According to PBEsol, RuWN (ruthenium tungsten nitride) in P4/nmm (remark: without LO-TO splitting) has a top optical phonon of 639 cm⁻¹. At the r2SCAN level, D022 NbAl₃ in I4/mmm (remark: without LO-TO splitting) shows a top optical phonon of 366 cm⁻¹.